First-principles data

a shorted capacitor of polar (Pca21) Hf0.5Zr0.5O2 (001) between O-ended RuO2(100) electrodes, 8 cation planes thick, ordered alloy, rutile RuO2 strained to fit the film, abrupt single-domain model, polarization counted from cubic fluorite, with 1/2 O added for each outermost cation at its top interface, polarized toward the top interface; PBEsol on r²SCAN+rVV10 geometries (remark: the same calculation in HSE06 missed its lab check); n-type SBH (polarization away from the interface) 3.13 eV; electron Schottky barrier height with polarization pointing toward the interface 3.58 eV; EF − EV at the interface that the polarisation points away from 0.95 eV; hole SBH at the interface on the head side of the polarization vector 0.50 eV